Crystal  System  Functional  Remark  Smallest-magnitude principal value of the ⁹¹Zr hyperfine tensor [MHz]  Zirconium-91 principal hyperfine coupling (intermediate in magnitude) [MHz]  ⁹¹Zr hyperfine interaction tensor eigenvalue of greatest magnitude [MHz]
baddeleyite (zirconium dioxide)  O-site N adjacent to Zr-site La (NO–LaZr), charge +1, spin 1/2, on the O site with 3 Zr at a mean 2.09 Å, about C1 symmetry, nucleus: Zr with 7 O at 2.06 to 2.33 Å, 3.22 Å from the atom with the most spin  HSE06  the isotropic part is numerically unsure by about 3 MHz; the isotropic part lacks core polarization  -11.0  -11.1  -16.7